SnGeS<sub>2</sub>TeSe, isolated sheet | DFT-PBEsol (remark: doubtful: the cell and its end members may not have kept one structure) | enthalpy of mixing from the two-dimensional end members SnGeS<sub>2</sub>Se<sub>2</sub> and SnGeS<sub>2</sub>Te<sub>2</sub> of the same structure type: 13.89 meV atom⁻¹